cubic V₆InSn intermetallic in Pm3̄, (201) face
functional: r²SCAN
surface energy γ: 2.01 J m⁻²

Na4MgWO6 in C2, (11-1) surface
functional: r²SCAN+rVV10
surface energy γ: 1.13 J m⁻²

Ca6Ti5VN12 in Pmm2, (013) surface
functional: r²SCAN
surface energy γ: 1.34 J m⁻²

cubic SiO₂ in I4̄3m, (111) face
functional: r²SCAN
remark: may be polar
surface energy γ: 1.15 J m⁻²
observed: SiO2 (amorphous): mean surface energy = 0.259 J/m² (296 K, surface in air, HF solution calorimetry)

HfTi4Mn2 in R-3m, (02-21) surface
functional: r²SCAN
surface energy γ: 2.02 J m⁻²

tetragonal lanthanum cobalt copper germanide (La₂Co₃CuGe₄) in P4̄m2, (001) face
functional: r²SCAN
surface energy γ: 1.27 J m⁻²

Na2HgSn in P63/mmc, (21-30) surface
functional: r²SCAN+rVV10
surface energy γ: 0.55 J m⁻²

triclinic BaMoO₃F₂ in P1̄, (001) face
functional: r²SCAN
surface energy γ: 0.31 J m⁻²

LiNbO3-type MnSnO₃, (0001) face
functional: r²SCAN+U
surface energy γ: 1.11 J m⁻²

orthorhombic strontium calcium manganese oxide (Sr₃Ca₅Mn₈O₂₄) in Pmc2₁, (010) face
functional: r²SCAN
surface energy γ: 1.31 J m⁻²

MoN9 in I4/m, (110) surface
functional: r²SCAN
surface energy γ: 0.02 J m⁻²

beta-NiAl, (221) face, spin-restricted
functional: r²SCAN
surface energy γ: 2.11 J m⁻²

monoclinic Cs₃LiAg₂Bi₂ intermetallic in C2/m, (001) face
functional: r²SCAN
surface energy γ: 0.16 J m⁻²

gamma-CuI in F4̄3m, (100) face
functional: r²SCAN
surface energy γ: 0.14 J m⁻²

KNaTc2O6 in Fm-3m, (110) surface
functional: r²SCAN
surface energy γ: 0.87 J m⁻²

tetragonal Mg₂SiSe₄ in I4̄, (112) face
functional: r²SCAN+rVV10
remark: may be polar
surface energy γ: 1.00 J m⁻²

MnTcO3 in R-3, (0001) surface
functional: r²SCAN+U
surface energy γ: 0.77 J m⁻²

rhombohedral Mn₂Cu₃Ga intermetallic in R3̄m, (112̄0) face
functional: r²SCAN
surface energy γ: 1.69 J m⁻²

monoclinic niobium molybdenum oxide (Nb₂Mo₂O₁₁) in Cm, (110) face
functional: r²SCAN
remark: may be polar
surface energy γ: 0.68 J m⁻²

orthorhombic calcium rhenium oxide (Ca₂ReO₄) in Pbca, (001) face
functional: r²SCAN
surface energy γ: 0.98 J m⁻²

cubic TeO₃ in Im3̄, (301) face
functional: r²SCAN
remark: may be polar
surface energy γ: 1.41 J m⁻²

AgAlI4 in I-4, (001) surface
functional: r²SCAN
surface energy γ: 0.11 J m⁻²

orthorhombic potassium bismuth technetium oxide (KBiTc₂O₆) in Pmn2₁, (101) face
functional: r²SCAN+rVV10
remark: may be polar
surface energy γ: 1.54 J m⁻²

monoclinic Ta₄Mn₅CoAl₂ intermetallic in C2/m, (311̄) face
functional: r²SCAN
surface energy γ: 2.59 J m⁻²

trigonal AcBiOF₄ in P3m1, (112̄0) face
functional: r²SCAN
surface energy γ: 0.50 J m⁻²

trigonal Mg₂SiO₄ in P3̄m1, (213̄0) face
functional: r²SCAN
surface energy γ: 1.74 J m⁻²

monoclinic lithium aluminum hydride (LiAlH₄) in P2/c, (110) face
functional: r²SCAN
surface energy γ: 0.32 J m⁻²

orthorhombic LiFe₂O₂(BO₃) in Pbam, (101) face
functional: r²SCAN+U
surface energy γ: 1.00 J m⁻²

orthorhombic magnesium molybdenum nitride (Mg₃MoN₄) in Pmn2₁, (230) face
functional: r²SCAN
surface energy γ: 1.33 J m⁻²

rhombohedral lanthanum copper rhenium oxide (LaCuRe₂O₆) in R32, (022̄1) face
functional: r²SCAN
remark: may be polar
surface energy γ: 1.11 J m⁻²

stannite Cu₂ZnSiS₄, (101) face
functional: r²SCAN
surface energy γ: 0.65 J m⁻²

Sr-åkermanite (Sr₂MgSi₂O₇) in P4̄2₁m, (001) face
functional: r²SCAN
surface energy γ: 1.17 J m⁻²